Computed values

| crystal | space group | method | shear elastic modulus [GPa] | Young's modulus of elasticity [GPa] |
|---|---|---|---|---|
| Ca2TeCl2 | P-3m1, #164 | r²SCAN+rVV10 | 18 | 47 |